Calculated properties

Compound  Space group  Case  Functional  Remark  Average nearest-neighbour interatomic distance [Å]  Slab thickness between the outermost nuclei [Å]  min. internuclear distance [Å]
AuPd3Mg4  R-3m  (11-20) surface plane, film 6.7 angstroms in thickness  r²SCAN  -  2.688  4.675  2.620
AlVO3  P21/m  (1 0 0) surface plane, film 19.6 angstroms in thickness  HSE06  not the ground state  1.834  18.78  1.723
Cs2PoAt6  Fm-3m  (1 1 1) surface plane, film 6.9 angstroms in thickness  HSE06  -  3.311  3.596  3.099
RuTa2  P4/mmm  (1 1 0) surface plane, film 6.7 angstroms in thickness  r²SCAN  -  2.692  4.632  2.580